Calculated properties

Within HSEsol, ordered K1.25Na0.75S (I-42m) is found to have a heat of formation of -1.14 eV/atom.
Li9Mn4Ti3O16 (R3) was studied in DFT-r2SCAN, where its heat of formation equals -2.52 eV/atom.
YBi2O4I (P4/mmm) was studied in DFT-PBE, where its heat of formation equals -1.91 eV/atom.
Within DFT-r2SCAN, NdMn6GaSn5 (P-6m2) is found to have a heat of formation of -0.20 eV/atom.
ScZnAl (R-3m) was studied in DFT-PBE, where its heat of formation equals -0.43 eV/atom.
Within r2SCAN+U, ScVO4 (Cmcm) is found to have a heat of formation of -3.05 eV/atom.
Within r2SCAN+U, K2Fe3O6 (C2/m) is found to have a heat of formation of -1.62 eV/atom.
CsCdAs (P6_3/mmc) was studied in HSEsol, where its heat of formation equals -0.46 eV/atom.